First-principles data

| Formula | Symmetry | Theory | Computed E_gap [eV] |
|---|---|---|---|
| Y₃ScO₆ | Pm, no. 6 | hybrid DFT (HSE06) | 5.4 |